Formula & System & Method & Remark & Core-level Zn 2p3/2 binding-energy shift (relative to the substrate's own line) [eV] \\
\hline
bare a-InGaZnO$_{4}$ & Zn atom (in CH3Zn; bonded to C, and to 2 O of the surface) of reacted ZnMe2 (split into CH3Zn (on O) and CH3 (on In)), θ = 0.86 nm⁻² & PBEsol ΔSCF on r2SCAN+rVV10 geometries & its lab check passed, but had no case like this; one small patch, and a learned potential made the glass; other products may be lower & 0.21 \\